Calculated properties

Mn2As, (110) film, about 8 Å thick, with Co for the outermost Mn | optPBE-vdW (remark: doubtful) | D(E) averaged from about 0.2 eV below to about 0.2 eV above E_F 0.923 states/eV per atom | spin polarization ratio near the Fermi energy -4.59 % | maximum local spin moment 2.418 Bohr magnetons
Ti4Pt5Zn (space group P4/mmm) | HSE | D(E) averaged from about 0.2 eV below to about 0.2 eV above E_F 0.660 states/eV per atom
Y-Pd-Au-In compound YPdAuIn (space group F-43m, cubic), (1 1 0) surface plane, 9.6 Å film | r²SCAN | D(E) averaged from about 0.2 eV below to about 0.2 eV above E_F 0.575 states/eV per atom
Mg-Sc-Au compound MgScAu2 (space group Fm-3m, cubic), (1 1 0) surface plane, 14.0 Å film | r2SCAN+SOC | D(E) averaged from about 0.2 eV below to about 0.2 eV above E_F 0.501 states/eV per atom
vanadium molybdenum chromium nitride VMo2CrN4 (space group P-6m2, hexagonal), (11-20) surface plane, 5.5 Å film | r2SCAN+rVV10 | D(E) averaged from about 0.2 eV below to about 0.2 eV above E_F 0.604 states/eV per atom
Y-Ag-Zn compound Y3AgZn2 (space group P4/mmm, tetragonal), (1 1 0) surface plane, 5.0 Å film | GGA-PBEsol | D(E) averaged from about 0.2 eV below to about 0.2 eV above E_F 1.283 states/eV per atom
tantalum niobium phosphide Ta2NbP3 (space group R32, rhombohedral), (10-10) surface plane, 8.2 Å film | GGA-PBEsol (remark: doubtful: the average over energy may be far from the value at the Fermi level itself, and can even change the other way) | D(E) averaged from about 0.2 eV below to about 0.2 eV above E_F 0.477 states/eV per atom
strontium platinum arsenide SrPtAs (space group P-6m2, hexagonal) | r²SCAN | D(E) averaged from about 0.2 eV below to about 0.2 eV above E_F 0.475 states/eV per atom | Fermi velocity averaged over the Fermi surface 6.100 10⁵ m/s
Sc4FeCo3 (space group I4/mmm), (100) surface, 4.3 Å film | r²SCAN | D(E) averaged from about 0.2 eV below to about 0.2 eV above E_F 0.813 states/eV per atom | spin polarization ratio near the Fermi energy -42.60 % | maximum local spin moment 2.590 Bohr magnetons
ScRu2Bi (space group Fm-3m), (110) surface, 6.8 Å film | HSE12s+SOC | D(E) averaged from about 0.2 eV below to about 0.2 eV above E_F 0.522 states/eV per atom
gadolinium ruthenium boride GdRu2B2 (space group Fddd, orthorhombic), (0 0 1) surface plane, 7.3 Å film | HSE | D(E) averaged from about 0.2 eV below to about 0.2 eV above E_F 0.249 states/eV per atom | spin polarization ratio near the Fermi energy 9.35 % | maximum local spin moment 7.072 Bohr magnetons
Ti-Nb compound TiNb2 (space group I4/mmm, tetragonal), (1 1 0) surface plane, 11.5 Å film | HSEsol | D(E) averaged from about 0.2 eV below to about 0.2 eV above E_F 1.145 states/eV per atom
Y-Au compound YAu2 (space group I4/mmm, tetragonal), (0 0 1) surface plane, 8.9 Å film | GGA-PBEsol | D(E) averaged from about 0.2 eV below to about 0.2 eV above E_F 0.767 states/eV per atom
Ta-Ru compound Ta5Ru (space group Cmmm, orthorhombic), (0 1 0) surface plane, 6.8 Å film | vdW-DF2 | D(E) averaged from about 0.2 eV below to about 0.2 eV above E_F 1.071 states/eV per atom
hafnium telluride HfTe4 (space group P4/mcc, tetragonal) | HSE | D(E) averaged from about 0.2 eV below to about 0.2 eV above E_F 0.104 states/eV per atom
Mg-Ir-Zn compound Mg2Ir3Zn6, (100)-oriented film, about 9 Å thick (on the ordered crystal's own axes) | HSE | D(E) averaged from about 0.2 eV below to about 0.2 eV above E_F 0.366 states/eV per atom
RuNi3Al4 (space group P4/mmm) | r²SCAN | D(E) averaged from about 0.2 eV below to about 0.2 eV above E_F 0.433 states/eV per atom
Ta4IrCo (space group P4/mcc), (101) surface, 9.8 Å film | DFT-LDA | D(E) averaged from about 0.2 eV below to about 0.2 eV above E_F 1.022 states/eV per atom
Ca-Hg compound CaHg, (110)-oriented film, about 10 Å thick, with Zn for the outermost Hg | WC | D(E) averaged from about 0.2 eV below to about 0.2 eV above E_F 0.797 states/eV per atom
BaRhCu2 (space group R3m), (11-20) surface, 6.4 Å film | HSE | D(E) averaged from about 0.2 eV below to about 0.2 eV above E_F 0.378 states/eV per atom
Ti-Ni-Cu-Al compound TiNiCuAl (space group F-43m, cubic), (1 1 0) surface plane, 6.2 Å film | DFT-LDA | D(E) averaged from about 0.2 eV below to about 0.2 eV above E_F 0.882 states/eV per atom
Cu5Si (pentacopper silicide) (space group P-62m, hexagonal) | GGA-PBEsol | D(E) averaged from about 0.2 eV below to about 0.2 eV above E_F 0.321 states/eV per atom
calcium iron iridium phosphide CaFeIrP2 (space group I-4m2, tetragonal), (1 0 0) surface plane, 3.9 Å film | GGA-PBEsol | D(E) averaged from about 0.2 eV below to about 0.2 eV above E_F 0.775 states/eV per atom | spin polarization ratio near the Fermi energy -15.52 %
Ni-Sn compound Ni3Sn (space group I4/mmm, tetragonal) | GGA-PBEsol | D(E) averaged from about 0.2 eV below to about 0.2 eV above E_F 0.641 states/eV per atom | Fermi velocity averaged over the Fermi surface 3.951 10⁵ m/s